Computed values

## Al adatom on Au-terminated fluorite AuAl2(100), ideal cut, lowest-energy termination
RPBE + transition-state theory with r2SCAN vibrations results
remark: the same calculation in r2SCAN missed its lab check on pure metals' adatoms; its lowest form is 2 × Al vacancy plus 3 × Al adatom; may not be converged with the cell's size; this ideal face wouldn't be stable in equilibrium
log10 of the defect diffusion coefficient in cm²/s at 300 °C: -8.9

## bixbyite In₂O₃, vacancy–hydrogen defect pair (Vac(In)–Hᵢ), in its lowest form at each charge
HSE06 results
remark: not checked against measurements
formation enthalpy change ΔHf of the defect (q = -2, EF = E_VBM) at -1.5% hydrostatic volumetric strain: 46 meV
formation enthalpy change ΔHf of the defect (q = -2, EF = E_VBM) at +1.5% hydrostatic volumetric strain: -66 meV
formation energy relative to the unstrained crystal at -2% biaxial strain in the (001) plane, most stable orientation, defect charge -2, Fermi energy at the valence band edge: -134 meV
formation energy relative to the unstrained crystal at +2% biaxial strain in the (001) plane, most stable orientation, defect charge -2, Fermi energy at the valence band edge: -260 meV
E_form(ε = -1%) − E_form(ε = 0), uniaxial σ ∥ [110], q = -2, EF = EV, lowest-energy orientation: -46 meV
E_form(ε = +1%) − E_form(ε = 0), uniaxial σ ∥ [110], q = -2, EF = EV, lowest-energy orientation: -42 meV

## amorphous In-Ga-Zn oxide (In:Ga:Zn = 2:3:1), O atom (bonded to 1 In and 2 Ga; 2.84 Å from the defect) at an O vacancy holding two H (charge +2; as one H on metal and a hydroxyl; the missing O was bonded to 2 In, 1 Ga and 1 Zn; nearest metals Ga at 1.8 Å, In at 2.2 Å, Zn at 2.5 Å, In at 2.5 Å and In at 3.6 Å)
HSE06 on r2SCAN geometries results
remark: such values missed their lab check; a learned potential made the glass
C_Q (e²qQ/h) of ¹⁷O: 5.84 MHz

## the gas-phase reaction MgCp(nPr) → MgCp + nPr
PBE0-D3(BJ) results
remark: not checked against measurements
BDE at 298 K: 231.5 kJ mol⁻¹
entropy change of the reaction at 298 K and 1 bar: 157 J/(mol K)

## clean Co(0001), H2 adsorbed, 0.84 nm² cell
transition-state theory on optB88-vdW//r2SCAN+rVV10 results
remark: not checked against measurements
Arrhenius parameter Ea of molecular desorption at 250 °C: 0.15 eV
log10 of the rate constant for non-dissociative desorption in s⁻¹ at 150 °C: 12.4
log10 of the rate constant for non-dissociative desorption in s⁻¹ at 250 °C: 12.7
log10 of the rate constant for non-dissociative desorption in s⁻¹ at 350 °C: 12.9
log10 of the rate constant for non-dissociative desorption in s⁻¹ at 450 °C: 13.1

## dissociation of gaseous Pt(PF₃)₃⁻ into Pt(PF₃)₂⁻ and PF₃
ωB97M-V//ωB97X-D3(BJ) results
remark: not checked against measurements
reaction energy for dissociation at 0 K: 1.96 eV

## A-type La₂O₃, oxygen-site bromine (Br(O)), on the 1a site with 6 La + 6 O neighbours at a mean 2.94 Å
DD-RSH-CAM results
remark: a lower state may be missing; a further charge may be stable; this method missed its lab check
highest stable charge state: 1 e

## V_Al at a (21-30) 180° domain wall in wurtzite AlN, an IDB* with a kink every 2½ cells, whose step moves those kinks, charge -3, one defect per 82 Å² of wall
LDA on r2SCAN+rVV10 geometries results
remark: not checked against measurements; a lower path may be missing; uncorrected for its images' field, which can attract the wall
Eb (wall step through the defect, easier direction): 0.246 eV
barrier to the wall stepping through the defect in the less favourable direction: 0.256 eV
overall migration barrier of the domain wall past the defect in the easier direction: 1.606 eV
overall barrier to wall passage through the defect, higher-barrier direction: 1.802 eV

## t-phase (P42/nmc) ZrO₂ with Y dopants on 6.25% of cation sites and both compensating (1.56%) and uncompensated (3.12%) vacancies on the O sublattice, stress-free, one quasi-random Zr30Y2O61 cell
HSE06 results
remark: not checked against measurements
short lattice constant of the pseudocubic cell: 5.085 Å
intermediate axis length of the pseudocubic unit cell: 5.095 Å
largest pseudocubic lattice parameter: 5.169 Å

## a-SiO₂ with 4.1 surface OH sites per nm², band of the bend of OH bonded to Si (the 3rd highest in wavenumber of 3 such; 4 modes per cell) at the reacting site before the step O-H* + SiMe3Cl → O-SiMe3* + HCl, 1.5 nm² cell
rev-vdW-DF2 results
remark: not checked against measurements; one small patch, and a learned potential made the glass
infrared intensity per cell for polarization perpendicular to the surface: 140 km/mol

## bare Ru(0001), surface Ru atom (bonded to 9 Ru, and to 2 C and Mo of the adsorbate; 0.2 Å above the adsorbate-free surface's top heavy atom; one of 2 alike) beside intact adsorbed Mo(C6H6)2, coverage 0.99 per nm²
r2SCAN on r2SCAN+rVV10 geometries results
remark: partly dissociated, with a bond stretched by over 18%; at best metastable, as a reacted form is lower
Bader effective charge of ruthenium in the ground state: 0.08 e
Bader charge of Ru with the core hole (hole charge included): -0.21 e

## AlN (wurtzite), Be content 8.33% and Ge content 8.33% of cation sites, stress-free, one quasi-random Al40Be4Ge4N48 cell
r2SCAN+rVV10 results
remark: not checked against measurements
unit-cell parameter a: 3.087 Å
lattice parameter c: 4.951 Å